{"formula": "TMS-functionalized SiO2(101) (α-cristobalite, 2.4 OTMS and 2.4 OH per nm²)", "case": "band of the rock of CH3 bonded to Si (the highest in wavenumber of 3 such; 3 modes per cell) at the reacting site after the step O-H* + SiMe3(NMe2) → O-SiMe3* + HNMe2, computational cell 1.6 nm² in area", "xc": "rev-vdW-DF2", "remark": "not checked against measurements; one of several forms of this termination; the product may have lower forms", "infrared intensity per cell for polarization perpendicular to the surface [km/mol]": 32}